Relaxed structures from a DFT study of the etch step (*Si)2SiCl2 → the surface without it + SiCl2(g) (SiCl2 leaving; once the site has reacted with 1 Cl2) on Si(111), with one Cl on each top Si atom

They can include metastable forms and reference structures, such as a clean host or a free molecule. Learned potentials proposed many of the starting structures, and made any amorphous part.

A slab (Cl9H9Si53), relaxed in r2SCAN+rVV10 with the first 27 atoms held:
71
Lattice="11.531 0 0 -5.7655 9.9861 0 0 0 27.5" pbc="T T F"
H 1.921 1.11 6
H 5.765 1.11 6
H 9.609 1.11 6
H 0 4.439 6
H 3.843 4.439 6
H 7.687 4.439 6
H -1.922 7.767 6
H 1.921 7.767 6
H 5.765 7.767 6
Si 1.922 1.11 7.495
Si 5.765 1.11 7.495
Si 9.609 1.11 7.495
Si 0 4.438 7.495
Si 3.844 4.438 7.495
Si 7.687 4.438 7.495
Si -1.922 7.767 7.495
Si 1.922 7.767 7.495
Si 5.766 7.767 7.495
Si 0 0 8.28
Si 3.844 0 8.28
Si 7.687 0 8.28
Si -1.922 3.329 8.28
Si 1.922 3.329 8.28
Si 5.766 3.329 8.28
Si -3.844 6.657 8.28
Si 0 6.657 8.28
Si 3.844 6.657 8.28
Si 3.85 0.008 10.643
Si -1.903 3.326 10.629
Si 5.792 3.313 10.63
Si 1.921 3.359 10.627
Si 3.817 6.642 10.628
Si 7.68 6.646 10.646
Si -0.013 6.666 10.605
Si -5.757 9.981 10.627
Si 1.936 9.973 10.629
Si 0.023 2.211 11.413
Si 7.717 2.203 11.416
Si 3.849 2.253 11.419
Si -1.914 5.546 11.411
Si 5.737 5.524 11.427
Si 1.883 5.57 11.426
Si -3.836 8.872 11.423
Si 0.007 8.874 11.412
Si 3.863 8.86 11.413
Si 2.046 5.474 13.722
Si 3.94 2.088 13.764
Si 0.026 2.238 13.767
Si 7.746 2.191 13.77
Si -1.836 5.547 13.761
Si 5.934 5.523 13.777
Si 0.047 8.818 13.763
Si 3.844 8.842 13.768
Si -3.817 8.864 13.78
Si 5.858 1.028 14.546
Si 9.666 1.075 14.538
Si 7.826 4.409 14.546
Si 0.114 4.471 14.495
Si 1.952 7.653 14.495
Si -1.89 7.756 14.547
Si 1.94 1.133 14.562
Si 5.76 7.741 14.563
Cl 4.59 4.061 14.925
Cl 5.824 1.044 16.606
Cl 1.969 1.136 16.621
Cl 9.658 1.081 16.601
Cl 7.799 4.426 16.606
Cl 0.089 4.452 16.564
Cl 1.955 7.687 16.563
Cl 5.769 7.715 16.622
Cl -1.906 7.763 16.609
